Relaxed structures from a DFT study of As on Ga's site at the Ga core of the perfect 60° dislocation in GaP (F-43m)

They can include metastable forms and reference structures, such as a clean host or a free molecule. Learned potentials proposed many of the starting structures, and made any amorphous part.

Carriers that the clean core traps (288 Ga and 288 P atoms, charge +1, net moment 1 μB), relaxed in r2SCAN:
576
Lattice="18.2202 -18.9769 -0.8794 21.7806 18.9769 0.4988 0 0 15.4207" pbc="T T T"
P 23.849 -0.412 -0.213
P 22.12 -3.561 0.011
Ga 17.628 -2.764 -0.003
Ga 24.337 -2.754 0.015
P 20.066 -6.718 0.148
Ga 22.284 -5.929 0.132
P 15.476 -3.601 0.076
P 19.854 -16.206 0.188
Ga 15.506 -15.42 0.242
Ga 22.138 -15.403 0.191
P 22.297 -13.032 0.219
Ga 24.567 -12.269 0.244
Ga 17.866 -12.247 0.242
P 17.906 -9.885 0.243
P 24.62 -9.874 0.221
Ga 20.121 -9.085 0.205
P 26.878 -6.644 0.199
Ga 15.639 -5.955 0.201
P 29.165 -3.29 0.182
Ga 11.178 -2.992 0.226
P 15.654 -13.063 0.298
Ga 26.874 -9.066 0.264
Ga 29.132 -5.753 0.262
Ga 13.533 -9.143 0.355
P 13.483 -6.817 0.354
P 11.33 -9.901 0.474
Ga 31.623 -2.632 0.472
Ga 9.11 -6.126 0.57
P 38.898 -0.419 0.631
P 6.887 -6.779 0.679
P 9.083 -3.822 0.677
P 32.25 -0.311 0.704
Ga 34.563 0.426 0.663
Ga 4.986 -2.745 0.834
P 35.064 2.759 0.801
Ga 33.12 6.763 0.918
P 5.567 -0.42 1.017
Ga 1.177 0.425 1.006
Ga 30.906 3.81 0.962
P 30.895 6.106 1.018
Ga 7.912 0.348 1.079
P 8.497 2.666 1.117
P 28.748 3.004 1.117
Ga 28.669 9.88 1.115
P 10.879 5.806 1.238
Ga 26.499 6.808 1.195
P 13.134 9.095 1.245
P 26.463 9.133 1.211
Ga 10.914 3.375 1.291
P 24.338 5.953 1.309
Ga 13.133 6.675 1.301
P 19.875 9.084 1.334
Ga 15.391 9.884 1.312
Ga 22.092 9.888 1.307
P 15.452 12.275 1.314
P 22.147 12.25 1.333
Ga 24.363 13.068 1.292
P 15.628 2.743 1.438
Ga 24.464 3.603 1.37
P 17.697 5.923 1.371
Ga 19.916 6.719 1.363
Ga 17.724 13.039 1.353
P 17.919 15.407 1.411
P 24.537 15.428 1.369
Ga 20.206 16.216 1.416
P 22.315 2.756 1.462
Ga 17.847 3.554 1.456
P 13.843 -0.485 1.559
Ga 16.013 0.388 1.611
P 20.53 -0.417 1.698
P 27.159 -0.337 1.711
Ga 22.698 0.41 1.676
P 18.76 -3.568 1.944
Ga 20.948 -2.765 1.911
P 25.573 -3.508 1.986
Ga 14.338 -2.81 1.971
Ga 27.828 -2.652 2.038
Ga 29.072 0.871 1.965
Ga 18.787 -15.402 2.123
Ga 21.191 -12.24 2.147
P 21.242 -9.869 2.135
Ga 23.482 -9.084 2.138
P 16.747 -6.738 2.13
P 23.447 -6.703 2.076
Ga 18.937 -5.93 2.068
Ga 25.683 -5.892 2.103
P 16.543 -16.233 2.156
P 18.953 -13.038 2.163
Ga 14.601 -12.249 2.24
P 27.996 -9.904 2.213
Ga 16.81 -9.092 2.175
P 30.266 -6.609 2.22
P 12.229 -3.68 2.208
P 14.62 -9.911 2.268
Ga 12.364 -6.015 2.268
Ga 10.227 -9.155 2.419
Ga 32.557 -5.881 2.357
P 32.715 -3.494 2.406
P 10.199 -6.845 2.473
Ga 35.064 -2.75 2.464
Ga 5.846 -5.969 2.633
P 35.576 -0.416 2.579
Ga 37.864 0.402 2.567
P 5.938 -3.628 2.733
Ga 8.148 -2.968 2.665
Ga 31.363 0.692 2.673
Ga 34.102 3.642 2.748
P 34.176 5.97 2.825
P 2.226 -0.396 2.919
Ga 4.522 0.417 2.947
P 31.9 2.964 2.859
P 8.789 -0.705 2.99
P 5.014 2.758 2.993
Ga 7.358 3.493 3.045
Ga 29.804 6.838 2.967
P 29.774 9.147 3.021
Ga 27.651 3.763 3.066
P 7.464 5.885 3.06
P 27.609 6.074 3.106
Ga 9.745 6.646 3.146
P 12.179 2.636 3.242
Ga 23.23 6.741 3.241
P 16.521 9.087 3.247
P 23.186 9.095 3.226
Ga 12.008 9.934 3.153
Ga 25.38 9.913 3.155
P 25.415 12.255 3.201
P 25.571 2.807 3.303
Ga 14.419 3.516 3.328
P 14.307 5.901 3.25
P 21.039 5.926 3.295
Ga 16.548 6.707 3.286
Ga 18.762 9.874 3.262
P 18.826 12.243 3.277
Ga 21.067 13.045 3.271
P 21.264 15.408 3.333
Ga 23.511 16.242 3.312
Ga 12.647 0.277 3.403
P 19.002 2.755 3.407
Ga 21.19 3.565 3.375
P 17.184 -0.418 3.586
P 23.849 -0.41 3.644
Ga 19.364 0.401 3.582
Ga 25.981 0.483 3.594
Ga 17.613 -2.761 3.844
P 15.458 -3.595 3.92
P 22.12 -3.56 3.867
Ga 24.337 -2.753 3.871
P 19.856 -16.207 4.041
Ga 22.141 -15.407 4.044
P 20.067 -6.717 4.004
Ga 22.284 -5.928 3.988
P 29.165 -3.291 4.037
Ga 15.506 -15.421 4.095
P 22.299 -13.035 4.074
Ga 24.569 -12.27 4.101
Ga 17.866 -12.247 4.097
P 17.907 -9.884 4.098
P 24.621 -9.875 4.077
Ga 20.122 -9.084 4.06
Ga 26.874 -9.067 4.122
P 26.879 -6.644 4.055
Ga 15.631 -5.948 4.051
Ga 29.132 -5.754 4.118
P 10.684 -0.669 4.119
P 15.655 -13.064 4.152
Ga 13.523 -9.116 4.196
P 13.463 -6.782 4.183
Ga 11.191 -2.941 4.196
P 11.327 -9.892 4.326
Ga 31.622 -2.632 4.326
Ga 9.104 -6.131 4.432
P 6.883 -6.783 4.538
P 38.902 -0.42 4.482
Ga 34.562 0.426 4.517
P 9.101 -3.84 4.551
P 32.249 -0.311 4.558
Ga 4.985 -2.748 4.688
P 35.064 2.759 4.655
Ga 30.907 3.813 4.816
Ga 33.12 6.771 4.771
P 5.536 -0.428 4.88
Ga 7.88 0.315 4.896
Ga 1.183 0.424 4.852
P 30.896 6.109 4.872
P 8.493 2.642 4.971
P 28.749 3.006 4.972
Ga 28.668 9.879 4.971
Ga 10.911 3.338 5.124
P 10.88 5.787 5.09
Ga 26.498 6.807 5.051
P 13.133 9.092 5.1
P 26.462 9.132 5.067
Ga 24.364 13.067 5.146
Ga 24.462 3.602 5.225
P 17.696 5.922 5.226
P 24.337 5.952 5.165
Ga 13.127 6.67 5.156
Ga 19.914 6.718 5.218
P 19.875 9.083 5.189
Ga 15.39 9.882 5.167
Ga 22.092 9.888 5.161
P 22.148 12.249 5.188
P 15.451 12.274 5.169
Ga 17.724 13.038 5.208
P 24.538 15.424 5.222
P 15.625 2.738 5.292
P 22.313 2.755 5.317
Ga 17.841 3.553 5.311
P 17.92 15.406 5.265
Ga 20.206 16.215 5.27
P 13.868 -0.495 5.415
Ga 16.021 0.383 5.478
Ga 22.69 0.409 5.53
P 20.517 -0.417 5.55
P 27.161 -0.336 5.566
P 18.751 -3.566 5.793
P 25.573 -3.508 5.841
Ga 14.348 -2.807 5.838
Ga 20.94 -2.764 5.763
Ga 29.073 0.873 5.821
P 23.447 -6.702 5.931
Ga 18.933 -5.928 5.92
Ga 27.828 -2.652 5.894
P 16.544 -16.235 6.008
Ga 18.787 -15.403 5.975
P 18.953 -13.039 6.016
Ga 21.191 -12.24 6
P 21.243 -9.869 5.989
Ga 16.808 -9.09 6.027
Ga 23.482 -9.084 5.993
P 16.741 -6.735 5.98
Ga 25.683 -5.892 5.959
Ga 14.599 -12.243 6.087
P 14.615 -9.903 6.107
P 27.996 -9.913 6.068
P 30.265 -6.612 6.075
Ga 12.373 -6.044 6.135
P 12.26 -3.724 6.103
Ga 32.555 -5.883 6.212
Ga 10.226 -9.16 6.278
P 10.2 -6.853 6.333
P 32.714 -3.495 6.26
Ga 35.062 -2.751 6.318
P 35.576 -0.417 6.432
Ga 37.863 0.401 6.416
Ga 5.843 -5.969 6.491
Ga 8.144 -2.967 6.521
Ga 31.365 0.693 6.528
P 5.934 -3.629 6.59
Ga 34.102 3.644 6.601
P 31.9 2.965 6.713
P 34.176 5.973 6.677
P 2.209 -0.397 6.777
Ga 4.498 0.416 6.8
P 5.009 2.754 6.848
Ga 29.804 6.836 6.823
P 8.775 -0.703 6.856
Ga 7.357 3.478 6.894
Ga 27.65 3.762 6.921
P 7.464 5.875 6.914
P 29.773 9.144 6.877
P 27.608 6.073 6.961
Ga 9.747 6.632 6.996
Ga 12.007 9.93 7.008
Ga 25.378 9.911 7.011
P 12.171 2.619 7.09
P 14.303 5.893 7.104
P 21.037 5.925 7.15
Ga 16.543 6.702 7.141
Ga 23.229 6.74 7.096
P 16.519 9.083 7.102
P 23.185 9.094 7.081
Ga 18.76 9.871 7.117
P 18.824 12.241 7.132
P 25.413 12.253 7.057
Ga 21.065 13.043 7.125
Ga 12.622 0.256 7.239
P 25.571 2.806 7.158
Ga 14.409 3.505 7.18
Ga 21.187 3.564 7.231
P 21.262 15.406 7.187
Ga 23.509 16.24 7.164
P 18.999 2.753 7.262
Ga 19.362 0.4 7.444
Ga 25.979 0.482 7.447
P 17.183 -0.421 7.453
P 23.847 -0.411 7.495
P 22.118 -3.56 7.719
Ga 17.618 -2.763 7.703
Ga 24.335 -2.753 7.724
Ga 22.282 -5.928 7.841
P 15.467 -3.6 7.783
P 19.852 -16.207 7.895
Ga 15.507 -15.422 7.947
Ga 22.136 -15.403 7.895
P 22.296 -13.033 7.927
Ga 17.866 -12.248 7.95
P 17.906 -9.885 7.949
P 24.62 -9.876 7.93
Ga 20.121 -9.084 7.913
P 20.065 -6.718 7.855
P 26.879 -6.646 7.91
Ga 15.635 -5.952 7.91
P 29.166 -3.291 7.892
P 15.654 -13.064 8
Ga 24.567 -12.272 7.951
Ga 26.874 -9.069 7.975
P 13.476 -6.812 8.039
Ga 29.132 -5.754 7.972
P 10.667 -0.683 7.996
Ga 13.53 -9.138 8.051
Ga 11.186 -2.952 8.05
P 11.329 -9.899 8.182
Ga 31.623 -2.632 8.181
Ga 9.103 -6.137 8.289
P 38.89 -0.42 8.337
P 6.882 -6.787 8.394
P 9.095 -3.847 8.408
P 32.252 -0.311 8.413
Ga 34.565 0.425 8.372
Ga 4.978 -2.751 8.541
P 35.064 2.759 8.509
Ga 33.12 6.765 8.626
P 5.507 -0.429 8.734
Ga 1.164 0.426 8.705
Ga 30.906 3.81 8.671
P 30.895 6.105 8.727
Ga 7.847 0.296 8.754
P 8.481 2.626 8.829
P 28.749 3.003 8.826
Ga 28.666 9.875 8.827
P 10.879 5.771 8.946
Ga 26.497 6.805 8.906
P 26.46 9.13 8.922
Ga 10.899 3.314 8.973
P 24.336 5.951 9.02
Ga 13.123 6.662 9.009
P 13.131 9.086 8.955
P 19.872 9.08 9.044
Ga 15.387 9.879 9.022
Ga 22.089 9.885 9.016
P 22.145 12.247 9.043
P 15.449 12.271 9.024
Ga 24.36 13.064 9
P 15.617 2.729 9.146
Ga 24.462 3.602 9.08
P 17.692 5.916 9.081
Ga 19.911 6.714 9.073
Ga 17.721 13.036 9.062
P 17.915 15.405 9.12
P 24.532 15.421 9.078
Ga 20.201 16.214 9.123
P 22.313 2.754 9.172
Ga 17.835 3.546 9.166
P 13.835 -0.506 9.298
Ga 16 0.371 9.339
P 20.526 -0.418 9.404
P 27.159 -0.337 9.42
Ga 22.695 0.409 9.384
P 18.759 -3.569 9.649
Ga 20.946 -2.766 9.619
P 25.572 -3.509 9.695
Ga 14.353 -2.811 9.699
Ga 27.827 -2.653 9.748
Ga 29.072 0.87 9.673
Ga 18.786 -15.403 9.832
P 21.241 -9.869 9.844
Ga 23.48 -9.084 9.846
P 16.747 -6.74 9.835
P 23.445 -6.703 9.785
Ga 18.937 -5.93 9.775
Ga 25.682 -5.893 9.812
P 16.542 -16.232 9.865
P 18.952 -13.039 9.872
Ga 14.603 -12.257 9.941
Ga 21.19 -12.24 9.855
P 27.996 -9.914 9.922
Ga 16.811 -9.095 9.882
P 30.265 -6.613 9.93
P 12.274 -3.764 9.934
P 14.623 -9.921 9.96
Ga 12.378 -6.081 9.981
Ga 10.225 -9.17 10.133
Ga 32.555 -5.883 10.066
P 32.714 -3.495 10.116
P 10.197 -6.864 10.189
Ga 35.063 -2.751 10.174
Ga 5.841 -5.973 10.344
P 35.576 -0.416 10.289
Ga 37.864 0.403 10.277
P 5.932 -3.633 10.443
Ga 8.144 -2.975 10.378
Ga 31.365 0.691 10.382
Ga 34.102 3.64 10.456
P 34.176 5.968 10.533
P 2.188 -0.397 10.629
Ga 4.462 0.426 10.64
P 31.9 2.963 10.568
P 8.762 -0.708 10.732
P 5.001 2.758 10.7
Ga 7.35 3.484 10.741
Ga 29.803 6.83 10.677
P 29.771 9.138 10.731
Ga 27.65 3.759 10.776
P 7.46 5.878 10.767
P 27.607 6.069 10.816
Ga 9.744 6.631 10.845
P 23.183 9.093 10.936
Ga 12.006 9.929 10.861
Ga 25.377 9.909 10.865
P 25.411 12.251 10.912
P 12.162 2.606 10.961
P 25.57 2.804 11.013
Ga 14.409 3.499 11.037
P 14.299 5.887 10.959
P 21.037 5.924 11.004
Ga 16.541 6.699 10.996
Ga 23.228 6.739 10.951
P 16.516 9.08 10.957
Ga 18.758 9.869 10.972
P 18.821 12.239 10.987
Ga 21.061 13.042 10.979
P 21.254 15.405 11.041
Ga 23.497 16.239 11.015
P 19 2.752 11.116
Ga 21.188 3.564 11.085
Ga 12.675 0.267 11.183
P 17.196 -0.424 11.3
Ga 19.372 0.399 11.295
Ga 25.98 0.481 11.303
P 23.849 -0.412 11.351
P 15.476 -3.604 11.637
P 22.12 -3.561 11.576
Ga 17.627 -2.765 11.557
Ga 24.336 -2.754 11.58
P 20.066 -6.718 11.712
Ga 22.283 -5.929 11.697
P 29.165 -3.291 11.747
P 19.852 -16.206 11.753
Ga 15.507 -15.421 11.806
Ga 22.136 -15.405 11.753
P 22.296 -13.033 11.784
Ga 24.566 -12.27 11.806
Ga 17.866 -12.248 11.807
P 17.906 -9.886 11.807
P 24.619 -9.875 11.785
Ga 20.121 -9.085 11.77
Ga 26.873 -9.068 11.828
P 26.878 -6.645 11.764
Ga 15.64 -5.958 11.764
Ga 29.132 -5.754 11.827
P 10.698 -0.81 11.849
P 15.653 -13.063 11.861
Ga 13.537 -9.161 11.901
P 13.491 -6.84 11.882
Ga 11.216 -3.093 11.895
P 11.33 -9.904 12.037
Ga 31.623 -2.632 12.037
Ga 9.098 -6.158 12.147
P 6.875 -6.798 12.248
P 38.896 -0.419 12.198
Ga 34.563 0.425 12.228
P 9.082 -3.866 12.267
P 32.25 -0.311 12.268
Ga 4.961 -2.752 12.382
P 35.064 2.758 12.366
Ga 30.906 3.808 12.527
Ga 33.12 6.76 12.482
P 5.469 -0.42 12.567
Ga 7.768 0.313 12.585
Ga 1.174 0.426 12.572
P 30.894 6.103 12.582
P 8.465 2.628 12.679
P 28.748 3.002 12.682
Ga 28.663 9.866 12.681
Ga 10.889 3.334 12.829
P 10.875 5.781 12.8
Ga 26.496 6.802 12.76
P 13.131 9.088 12.81
P 26.457 9.125 12.777
Ga 24.462 3.6 12.935
P 17.695 5.92 12.936
P 24.335 5.949 12.874
Ga 13.125 6.665 12.863
Ga 19.914 6.716 12.928
P 19.873 9.082 12.899
Ga 15.388 9.88 12.876
Ga 22.089 9.886 12.871
P 22.142 12.247 12.897
P 15.45 12.272 12.879
Ga 17.722 13.037 12.918
Ga 24.356 13.064 12.853
P 24.52 15.423 12.927
P 15.626 2.733 13.002
P 22.313 2.753 13.026
Ga 17.843 3.552 13.021
P 17.918 15.406 12.977
Ga 20.204 16.215 12.982
P 13.892 -0.488 13.182
Ga 16.05 0.38 13.194
Ga 22.696 0.408 13.24
P 20.526 -0.418 13.261
P 27.159 -0.338 13.276
P 18.759 -3.569 13.508
Ga 20.947 -2.766 13.476
Ga 29.072 0.87 13.531
P 23.446 -6.703 13.641
Ga 18.937 -5.93 13.633
P 25.572 -3.509 13.551
Ga 14.368 -2.818 13.55
Ga 27.828 -2.653 13.603
P 16.543 -16.233 13.722
Ga 18.786 -15.403 13.689
P 18.952 -13.039 13.728
Ga 21.19 -12.24 13.712
P 21.241 -9.869 13.7
Ga 16.809 -9.095 13.74
Ga 23.481 -9.084 13.702
P 16.746 -6.74 13.694
Ga 25.683 -5.893 13.668
Ga 14.601 -12.25 13.804
P 14.618 -9.911 13.829
P 27.995 -9.908 13.776
P 30.265 -6.611 13.785
Ga 12.408 -6.138 13.834
P 12.322 -3.838 13.784
Ga 32.556 -5.882 13.922
Ga 10.225 -9.175 13.989
P 10.208 -6.869 14.043
P 32.714 -3.495 13.971
Ga 35.063 -2.751 14.03
P 35.575 -0.416 14.145
Ga 37.863 0.403 14.134
Ga 5.829 -5.987 14.196
Ga 8.084 -2.998 14.216
Ga 31.364 0.692 14.239
P 5.888 -3.647 14.289
Ga 34.102 3.641 14.313
P 31.9 2.963 14.425
P 34.176 5.969 14.39
P 10.763 -0.938 14.487
P 8.616 -0.695 14.531
P 2.214 -0.396 14.495
Ga 4.502 0.424 14.523
Ga 29.802 6.829 14.533
P 5.007 2.761 14.561
Ga 7.351 3.49 14.597
Ga 27.649 3.76 14.631
P 7.461 5.883 14.623
P 29.77 9.137 14.587
P 27.607 6.07 14.671
Ga 9.742 6.64 14.702
Ga 12.007 9.932 14.716
Ga 25.374 9.905 14.72
P 12.165 2.663 14.825
P 14.306 5.901 14.814
Ga 23.229 6.738 14.806
P 16.52 9.086 14.813
P 23.181 9.091 14.791
Ga 18.761 9.873 14.828
P 18.825 12.243 14.843
P 25.402 12.246 14.766
Ga 21.065 13.044 14.836
P 25.57 2.805 14.868
Ga 14.429 3.518 14.895
Ga 21.191 3.565 14.94
P 21.038 5.925 14.86
Ga 16.548 6.707 14.851
P 21.262 15.408 14.899
Ga 23.508 16.242 14.877
Ga 12.667 0.351 15.018
P 19.004 2.754 14.971
P 17.205 -0.421 15.164
Ga 19.379 0.402 15.155
Ga 25.98 0.481 15.158
